Calculated properties

Q: What does HSE06 + Boltzmann transport with a constant mean free path give for Pd3Bi2S2 in C2/m (r2SCAN structure, axes c < b < a) (remark: the same calculation in r2SCAN missed its lab check; so anisotropic that a polycrystal's value can lie far from the mean)?
A: The ordinary ⟨R_H⟩ (295 K, B → 0, orientation average) is 1.77 ×10⁻¹⁰ m³/C.

Q: What does r2SCAN meta-GGA give for an O atom (bonded to 2 Ga and 1 Zn; 3.39 Å from the defect) at interstitial H (charge -1; as a hydroxyl; nearest metals Ga at 2.6 Å, In at 2.7 Å, In at 2.7 Å, In at 2.9 Å and Zn at 3.0 Å) in low-density amorphous InGaZnO₄ (5.24 g/cm³) (remark: such values missed their lab check; a learned potential made the glass; metals trap two of the electrons, and in HSE06 such forms are almost never as stable as charge +1; includes a lasting rearrangement of the glass)?
A: The ¹⁷O QCC (C_Q) is 5.25 MHz and the electric-field-gradient (EFG) asymmetry η is 0.67.